DFT results

Within rVV10, YBi3S4Se2 (Pm) is found to have an electron effective mass of 0.30 m₀.
Within DFT-PBEsol, Be2SnSiAs4 (I-4) is found to have an electron effective mass of 0.29 m₀.
AsInO₄ (Cmmm) was studied in DFT (r2SCAN), where its electron effective mass equals 0.20 m₀.
PbSeTeZn (P3m1) was studied in BLYP, where its electron effective mass equals 0.27 m₀.
Ag₂Cs₂MgSe₄Zn (C222) was studied in DFT (LDA), where its electron effective mass equals 0.24 m₀.
CsSeTeY (R3m) was studied in DFT-PBEsol, where its electron effective mass equals 0.48 m₀.
Within DFT-PBEsol, KLiSe (P-6m2) is found to have an electron effective mass of 0.28 m₀.
GaInLi₂Se₄ (I4̄2m) was studied in DFT (r2SCAN), where its electron effective mass equals 0.19 m₀.